Simulation summary

[HSE06] cubic WO3, strained +4.5% in shear between [001] and [110]: calculated direct gap Eg,dir = 2.704 eV, strain-induced change in total energy = 6.709 meV/atom, shear stress component = 3.536 GPa [measured: unstrained WO3 (P21/c): smallest direct gap = 3.5 eV (direct optical gap, photoelectrochemical)]